Simulation summary

[DFT-HSE06] Au₄MgSi₃Sr₂ in P4̄m2, neutral point defect V_{Mg}, 40-atom cell, from the pure elements (remark: doubtful: it includes the strain energy of another functional's geometry): formation energy E_f = 0.63 eV
[GW (G0W0@r2SCAN)] HfS₈Sn₂Zr in I4̄m2, neutral point defect Hfᵢ, 24-atom cell (remark: doubtful): theoretical maximum gap around the Fermi energy = 0.415 eV, theoretical gap between the highest occupied and lowest unoccupied levels = 0.415 eV